Computed values

Calculations on Sr₂PdAl₃ in No. 187 with PBEsol yield an energy of formation of -0.36 eV per atom.

Calculations on CsAlF₄ in No. 123 with PET-MAD-S 1.6 (machine-learned potential) yield an energy of formation of -3.66 eV per atom.

With HSE06, we obtain for Cd₄Mg₂STe₅ in No. 156 (remark: doubtful: it includes the strain energy of another functional's geometry) an energy of formation of -0.78 eV per atom.

Calculations on Sn2SiN4 in P21/m with LDA (remark: doubtful: it includes the strain energy of another functional's geometry) yield an energy of formation of -0.39 eV per atom.

Calculations on Al₄NAs₂Sb in No. 82 with PET-MAD-S 1.6 (machine-learned potential) yield an energy of formation of -0.54 eV per atom.

With MACE-MPA-0 (machine-learned potential), we obtain for Rb4AuICl2 in P2/m an energy of formation of -1.49 eV per atom.

Calculations on CdHgZn₂S₄ in No. 160 with PBEsol yield an energy of formation of -0.59 eV per atom.

With PBEsol, we obtain for SrNbIr2Al in I-4m2 an energy of formation of -0.51 eV per atom.

Calculations on Ga₄Al₂As₅Sb in No. 156 with HSE06 yield an energy of formation of -0.43 eV per atom.

With HSE06, we obtain for LaAuZnAs₂ in No. 156 an energy of formation of -0.83 eV per atom.

With LDA, we obtain for Ga₂SeS in No. 8 (remark: doubtful: it includes the strain energy of another functional's geometry) an energy of formation of -0.59 eV per atom.

Calculations on Sr2CdO3 in Immm with AM05 (remark: doubtful: it includes the strain energy of another functional's geometry) yield an energy of formation of -2.12 eV per atom.

Calculations on CsLiHgSe2 in I-4m2 with PBEsol+D3(BJ) yield an energy of formation of -0.95 eV per atom.

With WC, we obtain for V4IrAu in P4/mmm (remark: doubtful: it includes the strain energy of another functional's geometry) an energy of formation of -0.11 eV per atom.

With rev-vdW-DF2, we obtain for Ti₂MoB₂ in No. 127 an energy of formation of -0.70 eV per atom.

Calculations on Be3Mg3S5Te in P3m1 with PBEsol yield an energy of formation of -1.04 eV per atom.